DFT results

Calculations on the XPS In 3d5/2 signal of ordered InSb<sub>0.25</sub>As<sub>0.75</sub> [P-43m] with HSE06 yield a binding energy relative to the Fermi level of 441.45 eV.